According to r²SCAN, AgMgGaF$_6$ (P$\bar{3}$1c) has a V$_{zz}$(Ga) of 1.36 ×10²¹ V/m², a gallium electric field gradient (EFG) asymmetry parameter of 0.00, a Ga quadrupolar coupling constant C$_Q$ (absolute value) of 5.64 MHz, a highest nuclear quadrupole resonance frequency of gallium of 2.82 MHz, a V$_{zz}$(F) of 7.75 ×10²¹ V/m² and a fluorine electric field gradient (EFG) asymmetry parameter of 0.68.
At the r2SCAN+rVV10 level, Fr2RbYCl6 (Fm-3m) shows a V$_{zz}$(Fr) of 0.00 ×10²¹ V/m², a V$_{zz}$(Rb) of 0.00 ×10²¹ V/m², a V$_{zz}$(Y) of 0.00 ×10²¹ V/m², a V$_{zz}$(Cl) of 1.94 ×10²¹ V/m², a chlorine electric field gradient (EFG) asymmetry parameter of 0.00 and a Cl quadrupolar coupling constant C$_Q$ (absolute value) of 3.83 MHz.
At the r2SCAN+rVV10 level, Ba2SnSe2S2 (P21/m) shows a V$_{zz}$(Sn) of -1.98 ×10²¹ V/m², a tin electric field gradient (EFG) asymmetry parameter of 0.38, a V$_{zz}$(S) of 12.0 ×10²¹ V/m², a sulfur electric field gradient (EFG) asymmetry parameter of 0.10, a S quadrupolar coupling constant C$_Q$ (absolute value) of 20.2 MHz and a highest nuclear quadrupole resonance frequency of sulfur of 10.1 MHz.
According to r²SCAN, ScVCu4Zn2 (P4/mmm) has a V$_{zz}$(Sc) of -0.24 ×10²¹ V/m², a scandium electric field gradient (EFG) asymmetry parameter of 0.00, a Sc quadrupolar coupling constant C$_Q$ (absolute value) of 1.29 MHz, a highest nuclear quadrupole resonance frequency of scandium of 0.277 MHz, a V$_{zz}$(V) of -0.53 ×10²¹ V/m² and a vanadium electric field gradient (EFG) asymmetry parameter of 0.00.
According to r2SCAN+rVV10, KLi$_2$CeSb$_2$ (P$\bar{3}$m1) has a V$_{zz}$(K) of -1.22 ×10²¹ V/m², a potassium electric field gradient (EFG) asymmetry parameter of 0.00, a K quadrupolar coupling constant C$_Q$ (absolute value) of 1.78 MHz, a highest nuclear quadrupole resonance frequency of potassium of 0.890 MHz, a V$_{zz}$(Li) of 0.24 ×10²¹ V/m² and a lithium electric field gradient (EFG) asymmetry parameter of 0.00.
At the r2SCAN+rVV10 level, Sr$_2$Pd$_4$AuBi$_3$ (P$\bar{4}$m2) shows a V$_{zz}$(Sr) of -0.69 ×10²¹ V/m², a strontium electric field gradient (EFG) asymmetry parameter of 0.80, a Sr quadrupolar coupling constant C$_Q$ (absolute value) of 5.11 MHz and a highest nuclear quadrupole resonance frequency of strontium of 0.806 MHz.
According to r²SCAN, VCrFe$_2$ (Cmm2) has a V$_{zz}$(V) of 1.93 ×10²¹ V/m², a vanadium electric field gradient (EFG) asymmetry parameter of 0.03, a V quadrupolar coupling constant C$_Q$ (absolute value) of 2.43 MHz, a highest nuclear quadrupole resonance frequency of vanadium of 0.521 MHz, a V$_{zz}$(Cr) of -0.55 ×10²¹ V/m² and a chromium electric field gradient (EFG) asymmetry parameter of 0.53.
At the r²SCAN level, La$_3$Cu$_2$Si$_4$ (C2/m) shows a V$_{zz}$(Cu) of 2.45 ×10²¹ V/m², a copper electric field gradient (EFG) asymmetry parameter of 0.45, a Cu quadrupolar coupling constant C$_Q$ (absolute value) of 13.0 MHz and a highest nuclear quadrupole resonance frequency of copper of 6.73 MHz.